{"compound": "model 2 of the a-SiO₂/a-InGaZnO₄ interface with a nearby O vacancy and added N", "system": "0.5 Å into the amorphous SiO2 from interface 2", "method": "hybrid DFT (HSE06)", "remark": "one site in one model; shallow levels aren't counted; the passivant doesn't stay bonded at the defect; includes a wider rearrangement of the stack; a more oxidized form may be more stable", "preferred charge state for a Fermi level at the valence band top of amorphous InGaZnO₄ [e]": 5}
{"compound": "N_O defect near the interface between amorphous Al₂O₃ and the amorphous InGaZnO₄ beneath it", "system": "5.2 Å into the amorphous Al2O3 from interface 2, at a site bonded to 3 Al", "method": "HISS", "remark": "one site in one model; shallow levels aren't counted; a nearby site is lower; a lower state of another sort isn't counted; includes a wider rearrangement of the stack; a more oxidized form may be more stable", "preferred charge state for a Fermi level at the valence band top of amorphous InGaZnO₄ [e]": 5, "thermodynamically stable charge state for EF at the a-InGaZnO₄ CBM [e]": -1}